DFT results

When a defect pair of a gallium-on-aluminum substitution and a germanium-on-aluminum substitution (GaAl–GeAl) in alpha-Al$_{2}$O$_{3}$ (charge 0, spin 1/2, about C3 symmetry, nucleus: Al with 6 O at 1.84 to 1.98 Å, 2.85 Å from the atom with the most spin, mean of 3 alike) is calculated with DFT-HSE06 (remark: this charge is never the stable one; the isotropic part lacks core polarization), the smallest-magnitude principal value of the ²⁷Al hyperfine tensor is -3.34 MHz, the intermediate-magnitude principal value of the ²⁷Al hyperfine tensor is -4.60 MHz and the principal ²⁷Al hyperfine coupling of largest magnitude is -4.86 MHz.
When a cadmium-on-aluminum substitution (CdAl) in w-AlN (charge +1, spin 1, about C1 symmetry, nucleus: Al with 4 N at 1.88 to 1.89 Å, 3.81 Å from the atom with the most spin) is calculated with DFT-HSE06 (remark: rough, as it's sensitive to the k-mesh; the isotropic part lacks core polarization), the smallest-magnitude principal value of the ²⁷Al hyperfine tensor is -8.12 MHz, the intermediate-magnitude principal value of the ²⁷Al hyperfine tensor is -10.3 MHz and the principal ²⁷Al hyperfine coupling of largest magnitude is -10.5 MHz.